Computed values

With PBE+D3(BJ), we obtain for Cs2GeCS (space group P-6m2) (remark: doubtful) a density of states N(E) averaged over approximately EF ± 0.2 eV of 0.584 states/eV per atom.
With LDA+SOC, we obtain for TaSnS₃Se (space group Pm) a density of states N(E) averaged over approximately EF ± 0.2 eV of 0.399 states/eV per atom.
Calculations on a (101̄0)-oriented surface of hexagonal NiSe (slab thickness = 12.5 Å) with PW91 yield a density of states N(E) averaged over approximately EF ± 0.2 eV of 0.801 states/eV per atom.
Calculations on an atomically thin sheet of FeS (space group P4/nmm) (number of layers: 1) with DFT-LDA yield a density of states N(E) averaged over approximately EF ± 0.2 eV of 0.538 states/eV per atom.